{"compound": "bilayer of boron phosphide on MoSSe (S-Mo-Se from the bottom) in AbA Cb stacking", "system": "stacking notation starts at the bottom, capitals mark anions, common in-plane lattice imposed on the layers", "method": "optB86b-vdW", "remark": "not checked against measurements; sensitive to the choice of valence shells", "ΔE relative to AbA Ba stacking [meV per unit cell]": -24.05, "spacing of the atomic planes bounding the van der Waals gap [Å]": 3.373}